Simulation summary

Compound	Symmetry	Case	Theory	net spin moment [μB/atom]
Ga2CrTeO8	Cmmm	biaxially strained by +2.4% in the (001) plane	LAK	0.2